TaMo5 [P4/mmm] / WC / density of states within about 0.2 eV of the Fermi energy 0.549 states/eV per atom
V4GaSi [P4/mmm] / v2-sregTM / density of states within about 0.2 eV of the Fermi energy 0.761 states/eV per atom
ZnScS2 [R-3m] / HISS / density of states within about 0.2 eV of the Fermi energy 0.395 states/eV per atom / avg. Fermi velocity vF 4.150 10⁵ m/s / VRH shear modulus G 42.25 GPa / VRH Young's modulus 104.6 GPa / elastic modulus C11 136.8 GPa / elastic modulus C12 41.83 GPa
ScIr3C [Pm-3m] / GAM / density of states within about 0.2 eV of the Fermi energy 0.390 states/eV per atom
ZrWS4 [P2/m] / rVV10 / density of states within about 0.2 eV of the Fermi energy 0.571 states/eV per atom / VRH shear modulus G 29.94 GPa / VRH Young's modulus 73.60 GPa / Hill-averaged Poisson ratio 0.229
V3Mo2 [R-3m] / r2SCAN+SOC / density of states within about 0.2 eV of the Fermi energy 0.823 states/eV per atom
InAuSb2 [Cmmm] / PBEsol / density of states within about 0.2 eV of the Fermi energy 0.535 states/eV per atom / avg. Fermi velocity vF 7.231 10⁵ m/s
MnRuCoAl [F-43m] / WC / density of states within about 0.2 eV of the Fermi energy 0.914 states/eV per atom / avg. Fermi velocity vF 1.233 10⁵ m/s / spin polarization P close to the Fermi level 95.41 % / highest spin magnetic moment among all atomic sites 2.476 μB
AgSn2 [C2/m] / HSE06 / density of states within about 0.2 eV of the Fermi energy 0.374 states/eV per atom
NbPt [P2/m] / PBEsol / density of states within about 0.2 eV of the Fermi energy 0.562 states/eV per atom / VRH shear modulus G 123.3 GPa / VRH Young's modulus 318.4 GPa / Hill-averaged Poisson ratio 0.291 / polycrystalline longitudinal sound velocity 5.272 km s⁻¹ / S-wave velocity of the polycrystalline material 2.861 km s⁻¹
ZrRhPtIn [I-4m2] / vdW-DF-cx / density of states within about 0.2 eV of the Fermi energy 0.480 states/eV per atom / avg. Fermi velocity vF 2.217 10⁵ m/s
Hf2CrN3 [Immm], -1.5% biaxial strain parallel to (001) / PBEsol / density of states within about 0.2 eV of the Fermi energy 0.308 states/eV per atom / spin polarization P close to the Fermi level -21.87 % / highest spin magnetic moment among all atomic sites 2.071 μB / mean in-plane stress σ∥ (positive = tensile) -8.095 GPa